* PdO2 (No. 186), under biaxial strain of +1.5% in the (0001) plane: rev-vdW-DF2 volume 11.7 Å3/atom
* Ga3CoY2 (No. 8): DFT (r2SCAN) volume 19.0 Å3/atom
* SrClI (No. 62): r2SCAN+rVV10 ρ 4.528 g/cc, mean NN distance 3.148 Å, cell length a 8.227 Å, lattice constant b 4.716 Å, lattice parameter c 9.451 Å, mean first-shell distance ⟨R⟩ for the Sr site 2.996 Å [experiment: SrClI (phase not stated): density 4.1 g/cm³ (Eu2+-doped)]
* YZrZn2 (P4/mmm): DFT (PBEsol) wavenumber of the lowest-lying optical phonon at the Brillouin zone centre (negative if imaginary) 117.8 cm^-1, basal-plane ρe-ph at room temperature 53.84 μΩ-cm, phonon-limited resistivity along the c axis at room temperature 82.39 μΩ-cm, EPC constant λ 0.444, conduction-electron mean free path at room temperature 3.012 nm
* ZnIr2V (No. 123): hybrid DFT (HSE06) calculated energy gap 0.00 eV
* Ir6RuFe (No. 65): AM05 (remark: not the ground state; doubtful: it includes the strain energy of another functional's geometry) mixing enthalpy with respect to I4/mmm RuIr3 and I4/mmm FeIr3 4.313 meV per atom
* K3HF2 (No. 71): DFT (PBEsol) wavenumber of the lowest-lying optical phonon at the Brillouin zone centre (negative if imaginary) 102.0 cm^-1, ⟨ε∞⟩ 2.269, mean long-wavelength refractive index 1.506
* ordered Mg0.5Cd0.25Zn0.25Se (No. 115), under biaxial strain of -1% in the (110) plane: r2SCANh calculated energy gap 2.77 eV
* Al2YCNO (No. 166), constrained to the ScAl2CNO lattice: DFT (PBEsol) wavenumber of the lowest-lying optical phonon at the Brillouin zone centre (negative if imaginary) 93.25 cm^-1
* AlGa4InSb6 (No. 156), -4.5% [11-20] uniaxial strain, lateral dimensions fixed: hybrid DFT (HSE06) calculated energy gap 0.46 eV
* Nb3Ti2N5 (No. 187): HSEsol magnetization M 0.19 Bohr magnetons per atom
* ordered Mg0.25Zn0.75Se0.75Te0.25 (No. 156): PET-MAD-S 1.6 (machine-learned potential) Hill-averaged shear modulus GH 23.71 GPa, Young's modulus E in the Hill approximation 61.88 GPa, elastic tensor component C11 85.99 GPa, elastic tensor component C12 38.22 GPa, elastic tensor component C13 31.39 GPa, elastic tensor component C33 101.6 GPa
* CdPb4S3Se2 (No. 107): hybrid DFT (HSE06) cell length a 4.235 Å, lattice parameter c 29.74 Å, ρ 7.443 g/cc, mean NN distance 2.807 Å, minimum distance from Se to its nearest neighbors 2.791 Å, largest Se–ligand distance in the first coordination shell 3.308 Å
* DyLuO4 (No. 8): SevenNet-0 (machine-learned potential) (remark: doubtful: it relaxed to a cell whose proportions differ from the given one's by over 8%; without LO-TO splitting) highest-frequency Γ mode without LO–TO splitting 635 cm^-1
* ordered GaP0.5As0.5 (No. 156): DFT (r2SCAN) (remark: without LO-TO splitting) highest-frequency Γ mode without LO–TO splitting 356 cm^-1
* BaCaIrAgN (Imma), +1% biaxial strain in the (001) plane: PET-OMat-S (machine-learned potential) volume 23.3 Å3/atom